First-principles data

SevenNet-0 (machine-learned potential) predicts that ordered Sn0.5Si3.5GeC3 [#6] has a shear modulus (Hill average) of 66.85 GPa, a Young's modulus (Hill average) of 175.3 GPa, a Poisson's ratio (Hill average) of 0.311 and a Vickers hardness (empirical estimate) of 10.09 GPa.

MACE-MPA-0 (machine-learned potential) predicts that TiNiS2 [#44] has a shear modulus (Hill average) of 36.63 GPa, a Young's modulus (Hill average) of 97.22 GPa, a Poisson's ratio (Hill average) of 0.327, a longitudinal speed of sound in a polycrystal of 5.467 km/s, a transverse speed of sound in a polycrystal of 2.771 km/s and an elastic Debye temperature of 376.2 K.